Simulation summary

[r²SCAN on r²SCAN+rVV10 geometries] a free-standing (001) film of 6 cation layers cut from tetragonal (P42/nmc) Hf0.5Zr0.5O2, indexed on a 3.6 × 3.6 × 5.2 Å cell, Hf and Zr in alternate planes, at +1.5% biaxial strain, bare, held to its symmetry (remark: not checked against measurements): parent-crystal energy at the film's strain, referenced to the bulk monoclinic P21/c phase at zero strain = 134.3 meV per cation
[PBEsol on r²SCAN+rVV10 geometries] free-standing (001) slab of polar orthorhombic (Pca21) ZrO₂ with 6 cation layers, unpassivated film, in-plane lattice biaxially strained by -1.5%, c is the polar axis, surface names follow its pre-relaxation polarization (remark: not checked against measurements): parent-crystal energy at the film's strain, referenced to the bulk monoclinic P21/c phase at zero strain = 66.6 meV per cation